DFT results

bare β-Si3N4 (10-10) surface, surface N atom (bonded to 2 Si, and to Si of the adsorbate; level with the adsorbate-free surface's top heavy atom; one of 2 alike) beside reacted SiCl4 (split into Cl2Si (on N) and 2 × Cl (on Si)), surface coverage 0.76 nm⁻² | PBEsol ΔSCF on r2SCAN+rVV10 geometries (remark: its lab check passed, but had no case like this; other products may be lower) | N 1s BE (vs. E_vac of the adsorbate-free surface, one-point calibration to experiment) 403.56 eV | N 1s binding energy shift relative to the substrate peak -0.10 eV